## Lu-doped monoclinic HfO₂ (P21/c) with Lu on 18.8% of cation sites and charge-compensating vacancies on 4.69% of O sites, stress-free, one quasi-random Hf26Lu6O61 cell
r2SCAN meta-GGA results
average clamped static dielectric constant: 16.6
minimum principal static dielectric constant (clamped, constant strain): 14.7
intermediate principal static dielectric constant (strain-clamped): 17.1
highest principal component of the static clamped-strain permittivity: 18.0

## clean W(110) surface, surface W atom (bonded to H and 10 W; level with the adsorbate-free surface's top heavy atom; one of 2 alike) beside reacted SiH4 (split into SiH3 (on W) and H (on W)), coverage 0.88 per nm²
PBEsol ΔSCF on r2SCAN+rVV10 geometries results
remark: its lab check passed, but had no case like this; other products may be lower
Fermi-referenced W 4f7/2 XPS binding energy calibrated to a single measured peak: 31.19 eV
ΔEB(W 4f7/2) relative to the substrate line: -0.20 eV

## orthorhombic Hf0.5Zr0.5O2 between TiN(111) electrodes with 5.6 more O per nm², O atom (bonded to 3 Ti at 2.09 to 2.40 Å and 2 Zr at 2.21 to 2.28 Å; 1.4 Å outside the electrode's outer plane that the polarization points away from) in a stack
LAK ΔSCF on r2SCAN geometries results
remark: atoms' shifts narrowly missed their lab check; one small model of the interface; the oxide has a head-to-head domain wall; the oxide's binding energies are probably too high
XPS binding energy of O 1s with respect to the Fermi level, calibrated to a single experimental line: 531.30 eV

## an isolated pair of neutral Si and Se atoms, lowest electronic state found, relative to the separate atoms
scalar-relativistic ωB97M-V results
remark: not checked against measurements
V(r = 1.1 Å): 53.48 eV
V(r = 1.2 Å): 34.04 eV
V(r = 1.3 Å): 20.29 eV
V(r = 1.4 Å): 10.72 eV
V(r = 1.5 Å): 4.223 eV
V(r = 1.6 Å): -0.049 eV

## the third transition state in the aqueous cleavage of the Si-O bond of Si(OSi(OH)3)(OH)2-OSi(OH)3 (a cluster model of SiO2) by HF, 3 further explicit waters, etchant at 1 mol/L, associative path; at this point: Si-O breaks
B3LYP-D4/C-PCM results
d(Si–O) for the bond to the leaving group: 2.260 angstrom
modulus of the imaginary frequency ωi: 138 cm⁻¹

## monoclinic ZrO2 in P21/c, interstitial Mg
r2SCAN with HSE06 band edges + a polaron self-interaction correction results
remark: a lower state may be missing; such peaks were too low in GaN
peak emission energy Eem for hole capture at charge +1 (if radiative): 3.56 eV

## CH₃C(O)O* → CH₂C(O)O* + H* on Ir(211)
r2SCAN+rVV10//rev-vdW-DF2 results
remark: the same calculation in rev-vdW-DF2 missed its lab check
ETS − EIS, with the adsorbed reactant as initial state: 1.32 eV

## complex between the products ZrF₃I and HF of the gas-phase ZrF₄ + HI protolysis, singlet
r2SCAN-D4//ωB97X-D3(BJ) results
remark: not checked against measurements
H_rel (298 K, separated reactants as zero): 0.8 kJ mol⁻¹

## Si(100)-(2×1), with one H on each dimer atom, C atom (in C4H10AlO; bonded to H, O and 2 C) of the adsorbed product of the step Si-H* + AlMe2(OiPr) → Si-AlMe(OiPr)* + CH4, coverage 0.85 per nm²
r2SCAN ΔSCF on r2SCAN+rVV10 geometries results
remark: its lab check passed, but had no case like this; the product may have lower forms
carbon 1s ionisation energy referred to the adsorbate-free surface's vacuum level after calibration against a single measured line: 290.87 eV

## ion-pair production in the gas phase (e + AlH(NCO) → Al(NCO)⁺ + H⁻ + e)
PBE0-D3(BJ)//ωB97X-D3(BJ) results
remark: not checked against measurements
thermodynamic threshold energy at 0 K: 10.05 eV

## indium-doped wurtzite AlN (25% of cation sites) with dopants filling consecutive basal planes in turn, stress-free, Al36In12N48 cell
r2SCAN+rVV10 results
remark: this method missed its lab check
square of the thickness-mode electromechanical coupling factor kt: 4.0 %

## a-HfO₂ with an OH site density of 6.7 sites/nm², reaction [C4H9S]* + Hf(MeCp)2Me(OMe) → Me* + [C4H9S]Hf(MeCp)2(OMe) (Hf(MeCp)2Me(OMe) = methoxo(methyl)bis(methylcyclopentadienyl)hafnium) at a full inhibitor layer of butanethiol (bound by BuSH + OH* → C4H9S* + H2O; 3.3 per nm²), 1.19 nm² cell
r2SCAN+rVV10 results
remark: one patch of a glass that a learned potential made
d_short(Hf-S) of the reacting pairs at the TS: 2.74 angstrom
max of the two reacting Hf-S distances at the TS: 3.12 angstrom
d_short(C-Hf) of the reacting pairs at the TS: 2.48 angstrom
max of the two reacting C-Hf distances at the TS: 2.65 angstrom

## splitting of Co(CH₂CHCH₂)(CO)₃* into Co(CO)₃* + CH₂CHCH₂* on the mixed cobalt/silicon-terminated CoSi(100) surface
r2SCAN+rVV10//rev-vdW-DF2 results
remark: this method puts whole depositions too far uphill; the energy of spin polarization is rev-vdW-DF2's; the slab's lower magnetic state isn't used
surface reaction energy ΔE, each adsorbate in its own cell: -1.70 eV

## gas-phase DEA reaction AlH₃(NH₃) + e⁻ → AlH₂(NH₃) + H⁻
B2GP-PLYP-D3(BJ)//ωB97X-D3(BJ) results
remark: not checked against measurements
thermodynamic threshold energy at 0 K: 3.17 eV

## gaseous TaMe, name: methyltantalum
ωB97M-V without VV10//ωB97X-D3(BJ) results
net dipole moment: 0.37 D

## Ruddlesden-Popper-type Sr₃Ti₂O₇, (001) film clamped to the lattice of LaNiO3, space group Ccce, the ideal Ruddlesden-Popper cell's axes a ≤ b, single domain at 0 K and fixed strain
DFT-LDA results
remark: the same calculation in r2SCAN+rVV10 missed its lab check
mean static relative permittivity: 50.8
out-of-plane static κ: 32.8
static relative permittivity along the a axis: 59.8
static dielectric constant along b: 59.8
c-axis static dielectric constant: 32.8